{"compound": "HfZrC", "space_group": "R3m, rhombohedral", "system": "keeping the HfTiC lattice", "method": "DFT-r2SCAN", "calculated bandgap [eV]": 0.00}
{"compound": "KAg3Br4", "space_group": "Pm-3m, cubic", "method": "HSE06@PBE", "calculated bandgap [eV]": 2.07}